Simulation summary

Crystal	Case	Method	Remark	Result
amorphous Ga-Zn oxide (Ga:Zn = 1:2)	O atom (bonded to 1 Ga and 3 Zn at 1.84 to 2.09 Å) (the higher in coupling of 2 such), defect-free, quenched sample 3	HSE06 on r²SCAN geometries	such values missed their lab check; a learned potential made the glass	C_Q(¹⁷O) 3.17 MHz
amorphous indium gallium zinc oxide with an atomic ratio of In:Ga:Zn = 5:1:3	O atom (neighbours Zn at 1.96 Å (which has 3 O), Zn at 2.05 Å (5 O), In at 2.13 Å (6 O), In at 2.28 Å (5 O); 2.53 Å from the defect) at an O vacancy with one H 3.0 Å away (charge -1; as H on metal; the missing O was bonded to 1 Ga and 2 Zn; the metals nearest to the vacant site are Ga at 1.6 Å, Zn at 1.7 Å, Zn at 2.0 Å, Zn at 3.0 Å and Zn at 3.2 Å)	DFT-r2SCAN	such values missed their lab check; a learned potential made the glass; it may ionize in a larger cell; metals trap two of the electrons, and in HSE06 such forms are almost never as stable as charge +1	C_Q(¹⁷O) 1.87 MHz; EFG asymmetry parameter η 0.65
amorphous indium gallium zinc oxide with an atomic ratio of In:Ga:Zn = 2:1:2	O atom (bonded to 1 In, 1 Ga and 1 Zn; 2.99 Å from the defect) at an O vacancy holding one H (charge -1; as H on metal; the missing O was bonded to 1 Ga and 3 Zn; nearest metals Zn at 1.7 Å, Ga at 2.1 Å, Zn at 2.5 Å, Zn at 2.8 Å and In at 2.8 Å)	HSE06 on r²SCAN geometries	such values missed their lab check; a learned potential made the glass; it may ionize in a larger cell; metals trap two of the electrons, and in HSE06 such forms are almost never as stable as charge +1	C_Q(¹⁷O) 5.80 MHz
amorphous In-Ga-O with In:Ga = 3:1	O atom (bonded to 2 In and 1 Ga; 2.87 Å from the defect) at interstitial H (charge -1; as H on metal; nearest metals In at 1.8 Å, In at 1.9 Å, Ga at 2.8 Å, In at 3.1 Å and In at 3.4 Å)	LAK on r²SCAN geometries	such values missed their lab check; a learned potential made the glass; usually not the lowest form at this charge	C_Q(¹⁷O) 5.41 MHz
amorphous In-Zn-O with In:Zn = 1:2	O atom (bonded to 1 In and 3 Zn; 2.68 Å from the defect) at an O vacancy holding two H (charge +2; as one H on metal and a hydroxyl; the missing O was bonded to 1 In and 3 Zn; nearest metals Zn at 1.9 Å, Zn at 2.0 Å, In at 2.2 Å, Zn at 2.2 Å and Zn at 2.8 Å)	LAK on r²SCAN geometries	such values missed their lab check; a learned potential made the glass	C_Q(¹⁷O) -2.30 MHz
amorphous In-Zn-O with In:Zn = 1:5	O atom (bonded to 4 Zn; 3.26 Å from the defect) at an O vacancy (charge 0; the missing O was bonded to 1 In and 3 Zn; nearest metals Zn at 1.3 Å, Zn at 1.5 Å, Zn at 2.1 Å, In at 2.6 Å and In at 3.4 Å)	LAK on r²SCAN geometries	such values missed their lab check; a learned potential made the glass; includes a lasting rearrangement of the glass; the sign means little, as η is near 1	C_Q(¹⁷O) -1.77 MHz
amorphous In-Zn oxide (In:Zn = 5:1)	O atom (bonded to 4 In; 3.50 Å from the defect) at an O vacancy holding two H (charge +2; as one H on metal and a hydroxyl; the missing O was bonded to 2 In and 1 Zn; nearest metals Zn at 1.8 Å, In at 2.2 Å, In at 2.5 Å, In at 3.4 Å and In at 3.4 Å)	LAK on r²SCAN geometries	such values missed their lab check; a learned potential made the glass	C_Q(¹⁷O) 3.42 MHz
amorphous In-Ga-O with In:Ga = 2:1	O atom (bonded to 3 In and 1 Ga; 3.12 Å from the defect) at an O vacancy holding one H (charge +1; as H on metal; the missing O was bonded to 4 In; nearest metals In at 2.0 Å, In at 2.3 Å, In at 2.4 Å, In at 2.5 Å and In at 3.3 Å)	LAK on r²SCAN geometries	such values missed their lab check; a learned potential made the glass; includes a lasting rearrangement of the glass; the sign means little, as η is near 1	C_Q(¹⁷O) -2.10 MHz
amorphous indium gallium zinc oxide with an atomic ratio of In:Ga:Zn = 1:2:1	O atom (bonded to 2 In, 1 Ga and 1 Zn; 2.54 Å from the defect) at interstitial H (charge +1; as a hydroxyl; nearest metals Zn at 2.4 Å, Ga at 2.5 Å, In at 2.7 Å, Zn at 2.8 Å and Zn at 2.9 Å)	DFT-r2SCAN	such values missed their lab check; a learned potential made the glass	C_Q(¹⁷O) 4.13 MHz; EFG asymmetry parameter η 0.48
amorphous indium gallium zinc oxide with an atomic ratio of In:Ga:Zn = 1:1:2	O atom (of a hydroxyl; neighbours Zn at 1.99 Å (which has 4 O), In at 2.27 Å (6 O), In at 2.36 Å (6 O); H at 0.967 Å; 0.97 Å from the defect) at interstitial H (charge +1; as a hydroxyl; nearest metals Zn at 2.4 Å, In at 2.6 Å, In at 2.7 Å, Zn at 2.9 Å and Zn at 3.0 Å)	LAK on r²SCAN geometries	such values missed their lab check; a learned potential made the glass	C_Q(¹⁷O) -7.14 MHz; EFG asymmetry parameter η 0.20
amorphous In-Ga-Zn oxide (In:Ga:Zn = 4:1:1)	O atom (bonded to 1 In, 1 Ga and 1 Zn; 2.94 Å from the defect) at an O vacancy (charge +2; the missing O was bonded to 2 In and 1 Zn; nearest metals Zn at 1.9 Å, In at 1.9 Å, In at 2.3 Å, In at 3.1 Å and In at 3.2 Å)	LAK on r²SCAN geometries	such values missed their lab check; a learned potential made the glass	C_Q(¹⁷O) 5.52 MHz
amorphous In-Ga-Zn oxide (In:Ga:Zn = 1:3:6)	O atom (bonded to 3 Ga; 3.09 Å from the defect) at an O vacancy holding one H (charge -1; as H on metal; the missing O was bonded to 1 Ga and 3 Zn; nearest metals Zn at 1.9 Å, Zn at 2.0 Å, Ga at 2.1 Å, Zn at 2.7 Å and Ga at 2.8 Å)	LAK on r²SCAN geometries	such values missed their lab check; a learned potential made the glass; metals trap two of the electrons, and in HSE06 such forms are almost never as stable as charge +1	C_Q(¹⁷O) 4.80 MHz